First-principles data

Compound & System & Theory & Remark & Result \\
\hline
gas-phase protolysis Cu(iPr-amd) + (CH3)3CNH2 → Cu((CH3)3CNH) + HiPr-amd & HiPr-amd: N,N'-diisopropylacetamidine, iPr-amd: N,N'-diisopropylacetamidinate & r2SCAN-D4//ωB97X-D3(BJ) & the same calculation in ωB97M-V missed its lab check on transition metals' reaction enthalpies & Δ_rH(298 K) 58.8 kJ mol⁻¹ \\
gas-phase reaction CH3C(CH3)NCHCH2 → CH3C(CH3)NH + C2H2 & - & rev-vdW-DF2//PBE0-D3(BJ) & not checked against measurements & Δ_rH(298 K) 160.2 kJ mol⁻¹ \\
oxidative addition reaction IrCl3 + H2O → IrH(OH)Cl3 in the gas phase & - & CCSD(T)//ωB97X-D3(BJ) & the same calculation in ωB97M-V missed its lab check on transition metals' reaction enthalpies; strong spin-orbit coupling is left out & Δ_rH(298 K) -1.2 kJ mol⁻¹ \\
gas-phase abstraction Ir(cod)Cp + OH → Ir(cyclo[CH2CH2CHCHCH2CHCHCH])Cp + H2O & cod: 1,5-cyclooctadiene & PW6B95-D3(BJ)//ωB97X-D3(BJ) & the same calculation in ωB97M-V missed its lab check on transition metals' reaction enthalpies & Δ_rH(298 K) -111.2 kJ mol⁻¹ \\
the gas-phase oxidative addition CuCp + CH4 → CuH(CH3)Cp & - & CCSD(T)//ωB97X-D3(BJ) & the same calculation in ωB97M-V missed its lab check on transition metals' reaction enthalpies; a large T1 diagnostic; a species has a lower, rearranged form; a species is a high-lying triplet, not what would really form & Δ_rH(298 K) 271.2 kJ mol⁻¹ \\
the gas-phase protolysis MoO(OH)3Cl + H2O → MoO(OH)4 + HCl & - & PW6B95-D3(BJ)//ωB97X-D3(BJ) & the same calculation in ωB97M-V missed its lab check on transition metals' reaction enthalpies & Δ_rH(298 K) 36.3 kJ mol⁻¹ \\
the gas-phase addition RuO4 + H2S → RuO3(OH)(SH) & - & CCSD(T)//ωB97X-D3(BJ) & not checked against measurements; a species has a lower, rearranged form; a ground state's spin is unsure & Δ_rH(298 K) 51.2 kJ mol⁻¹ \\
protonolysis reaction NbCl3I2(g) + HI(g) → NbCl2I3(g) + HCl(g) & - & ωB97M-V//ωB97X-D3(BJ) & this method missed its lab check on transition metals' reaction enthalpies & Δ_rH(298 K) 9.2 kJ mol⁻¹; Δ_rG(100 °C, 1 bar) 14.0 kJ mol⁻¹; Δ_rG(200 °C, 1 bar) 15.4 kJ mol⁻¹; Δ_rG(300 °C, 1 bar) 17.0 kJ mol⁻¹; Δ_rG(400 °C, 1 bar) 18.5 kJ mol⁻¹ \\
gas-phase ligand exchange AlH(CH3)2 + (CH3)2NNH2 → AlH(CH3N(CH3)NH)(CH3) + CH4 & - & PW6B95-D3(BJ)//ωB97X-D3(BJ) & - & Δ_rH(298 K) -115.2 kJ mol⁻¹ \\
gas-phase ligand exchange Ni(CH2CHCH2)Cp + SiH2I2 → NiCpI + SiH2ICH2CHCH2 & - & r2SCAN-D4//ωB97X-D3(BJ) & not checked against measurements & Δ_rH(298 K) 11.8 kJ mol⁻¹ \\
gas-phase reaction MoCp2 + Si(OH)2(OSiH3)2 → MoH(OSi(OH)(OSiH3)2)Cp2 & second reactant: a molecular model of a geminal silanol; surface modeled: silica & PBE0-D3(BJ)//ωB97X-D3(BJ) & not checked against measurements & Δ_rH(298 K) -120.2 kJ mol⁻¹ \\
gas-phase reaction of TiBr4 with CH3C(O)OH to form Ti(CH3C(O)O)Br3 by proton transfer and HBr elimination & - & CCSD(T)//ωB97X-D3(BJ) & the same calculation in ωB97M-V missed its lab check on transition metals' reaction enthalpies & Δ_rH(298 K) 7.0 kJ mol⁻¹ \\
protonolysis reaction WBr5(g) + CH3OH(g) → W(CH3O)Br4(g) + HBr(g) & - & r2SCAN-D4//ωB97X-D3(BJ) & the same calculation in ωB97M-V missed its lab check on transition metals' reaction enthalpies; strong spin-orbit coupling is left out & Δ_rH(298 K) -42.8 kJ mol⁻¹ \\
gas-phase reaction CH2CHNCCH2 → CH2CN + CH2CH & - & optB88-vdW//PBE0-D3(BJ) & not checked against measurements & Δ_rH(298 K) 285.5 kJ mol⁻¹ \\
gas-phase reaction CHCCHCCO → CHCCCCO + H & - & r2SCAN+rVV10//PBE0-D3(BJ) & - & Δ_rH(298 K) 310.7 kJ mol⁻¹ \\
gas-phase silyl group transfer between IrCl3 and SiHCl3 producing Ir(SiCl3)Cl2 and HCl & - & ωB97M-V//ωB97X-D3(BJ) & not checked against measurements; strong spin-orbit coupling is left out & Δ_rH(298 K) -89.6 kJ mol⁻¹; Δ_rG(100 °C, 1 bar) -78.8 kJ mol⁻¹; Δ_rG(200 °C, 1 bar) -75.3 kJ mol⁻¹; Δ_rG(300 °C, 1 bar) -71.8 kJ mol⁻¹; Δ_rG(400 °C, 1 bar) -68.3 kJ mol⁻¹ \\
gas-phase protolysis Pt(CH3O)(CH3)2Cp + CH3OH → Pt(CH3O)2(CH3)Cp + CH4 & - & PBE0-D3(BJ)//ωB97X-D3(BJ) & the same calculation in ωB97M-V missed its lab check on transition metals' reaction enthalpies & Δ_rH(298 K) 32.5 kJ mol⁻¹ \\
the gas-phase reaction MoO2(acac)2 + Si(NH2)3 → MoO(acac)2 + Si(O)(NH2)3 & second reactant: a molecular model of a K centre, which is a threefold Si with an unpaired electron; surface modeled: silicon nitride; acac: acetylacetonate & r2SCAN-D4//ωB97X-D3(BJ) & not checked against measurements; the pair has a much lower bound form, so the molecule may stay on the site instead & Δ_rH(298 K) 81.3 kJ mol⁻¹ \\
gas-phase protolysis Ni(CH2CHCH2)Cp + (CH3)2NNH2 → Ni(CH3N(CH3)NH)Cp + CH3CHCH2 & - & ωB97M-V//ωB97X-D3(BJ) & this method missed its lab check on transition metals' reaction enthalpies & Δ_rH(298 K) 11.0 kJ mol⁻¹; Δ_rG(100 °C, 1 bar) 7.5 kJ mol⁻¹; Δ_rG(200 °C, 1 bar) 6.9 kJ mol⁻¹; Δ_rG(300 °C, 1 bar) 6.4 kJ mol⁻¹; Δ_rG(400 °C, 1 bar) 6.0 kJ mol⁻¹ \\
the gas-phase protolysis Sn(CH3)4 + HCl → Sn(CH3)3Cl + CH4 & - & r2SCAN-D4//ωB97X-D3(BJ) & - & Δ_rH(298 K) -136.5 kJ mol⁻¹ \\
gas-phase silyl group transfer between In(CH3)3 and Si2Cl6 producing In(SiCl3)(CH3)2 and SiCl3CH3 & - & CCSD(T)//ωB97X-D3(BJ) & not checked against measurements & Δ_rH(298 K) -77.0 kJ mol⁻¹ \\
RhCl3 + SiH3N(CH3)2 → Rh(N(CH3)2)Cl2 + SiH3Cl (ligand exchange, gas phase) & - & r2SCAN-D4//ωB97X-D3(BJ) & not checked against measurements; a ground state's spin is unsure & Δ_rH(298 K) -105.9 kJ mol⁻¹ \\
ligand-exchange pathway from In(CH3)3 + SiF4 to In(CH3)2F + SiF3CH3 in the gas phase & - & CCSD(T)//ωB97X-D3(BJ) & not checked against measurements & Δ_rH(298 K) 21.2 kJ mol⁻¹ \\
vapor-phase SiCl2 insertion into a bond of RuOF4 producing RuO(SiCl2F)F3 & - & PBE0-D3(BJ)//ωB97X-D3(BJ) & the same calculation in ωB97M-V missed its lab check on transition metals' reaction enthalpies; a species has a lower, rearranged form & Δ_rH(298 K) -366.0 kJ mol⁻¹ \\
ligand-exchange pathway from WH3Cl3 + AlH3 to WH4Cl2 + AlH2Cl in the gas phase & - & ωB97M-V//ωB97X-D3(BJ) & not checked against measurements & Δ_rH(298 K) -59.9 kJ mol⁻¹; Δ_rG(100 °C, 1 bar) -69.5 kJ mol⁻¹; Δ_rG(200 °C, 1 bar) -72.3 kJ mol⁻¹; Δ_rG(300 °C, 1 bar) -75.0 kJ mol⁻¹; Δ_rG(400 °C, 1 bar) -77.7 kJ mol⁻¹ \\
the gas-phase silylation RuCl4 + SiH2Cl2 → Ru(SiHCl2)Cl3 + HCl & - & PW6B95-D3(BJ)//ωB97X-D3(BJ) & not checked against measurements; a ground state's spin is unsure & Δ_rH(298 K) -46.7 kJ mol⁻¹ \\
the gas-phase protolysis Sn(CH3O)3(CH3) + CH3OH → Sn(CH3O)4 + CH4 & - & PBE0-D3(BJ)//ωB97X-D3(BJ) & - & Δ_rH(298 K) -17.6 kJ mol⁻¹ \\
gas-phase reaction Ru(cyclo[CHCHCHCHN])(EtCp) + C6H5OH → Ru(OC6H5)(cyclo[CHCHCHCHN]) + EtCpH & second reactant: a molecular model of a phenolic hydroxyl; surface modeled: an oxidised carbon mask, or a resist; EtCpH: 1-ethylcyclopentadiene & PBE0-D3(BJ)//ωB97X-D3(BJ) & not checked against measurements; the new group bends back onto the metal, which a surface may not allow & Δ_rH(298 K) 233.4 kJ mol⁻¹ \\
gas-phase ligand exchange Mo((CH3)3CN)2Cl2 + Al(CH3)3 → Mo((CH3)3CN)2(CH3)Cl + Al(CH3)2Cl & - & PBE0-D3(BJ)//ωB97X-D3(BJ) & not checked against measurements & Δ_rH(298 K) -33.6 kJ mol⁻¹ \\
gas-phase silylation MoH2(EtCp)2 + SiH4 → MoH2(EtCp)(SiH3) + EtCpH & EtCpH: 1-ethylcyclopentadiene & PW6B95-D3(BJ)//ωB97X-D3(BJ) & not checked against measurements; an atom bridges the metal and another atom in the product & Δ_rH(298 K) 267.0 kJ mol⁻¹ \\
protonolysis reaction Mo(NH2)2Cl3(g) + NH3(g) → Mo(NH2)3Cl2(g) + HCl(g) & - & r2SCAN-D4//ωB97X-D3(BJ) & the same calculation in ωB97M-V missed its lab check on transition metals' reaction enthalpies & Δ_rH(298 K) 34.6 kJ mol⁻¹ \\
gas-phase reaction Mo(CO)5 + C6H5OH → MoH(OC6H5)(CO)5 & second reactant: a molecular model of a phenolic hydroxyl; surface modeled: an oxidised carbon mask, or a resist & ωB97M-V//ωB97X-D3(BJ) & not checked against measurements; the path may end in a higher isomer of the product & Δ_rH(298 K) -14.0 kJ mol⁻¹; Δ_rG(100 °C, 1 bar) 49.2 kJ mol⁻¹; Δ_rG(200 °C, 1 bar) 67.2 kJ mol⁻¹; Δ_rG(300 °C, 1 bar) 85.1 kJ mol⁻¹; Δ_rG(400 °C, 1 bar) 102.9 kJ mol⁻¹ \\